CoPSe4 (C2/m, no. 12) by vdW-DF-C09 (remark: doubtful) -> effective mass of electrons 3.28 m_0
CH4N2Se (P4/nmm, no. 129), at 0.5 GPa by HSE06+D3 -> effective mass of electrons 0.73 m_0
AlB6As7 (R3, no. 146) by r²SCAN -> effective mass of electrons 0.31 m_0
C23H12F3NO6Te4 (P-1, no. 2) by r2SCAN+D3(BJ) (remark: doubtful) -> effective mass of electrons 4.28 m_0
LiZrCoSi (F-43m, no. 216), on the lattice of LiZrIrSi by r2SCAN-L (remark: doubtful) -> effective mass of electrons 2.86 m_0
Cu2HgSiSeS2Te (Cm, no. 8), +3% uniaxial strain along [001] by r²SCAN -> effective mass of electrons 0.14 m_0
GeH2Br2 (C2/m, no. 12) by MS2 -> effective mass of electrons 0.43 m_0
Mg2CdZn4O7 (R3m), -4.5% uniaxial strain along [0001] by r²SCAN -> effective mass of electrons 0.23 m_0
RbYIn2I6 (R3, no. 146) by r²SCAN (remark: doubtful) -> effective mass of electrons 1.82 m_0
Na3PSe4 (Pmn21, no. 31) by GGA-PBEsol -> effective mass of electrons 0.38 m_0
ScSiTe3 (P-31m, no. 162) by LDA (remark: doubtful: the gap is so narrow that the bands may be inverted) -> effective mass of electrons 0.42 m_0
CdZn5STe3Se2 (Pm, no. 6), on the lattice of MgZn5STe3Se2 by GGA-PBEsol -> effective mass of electrons 0.09 m_0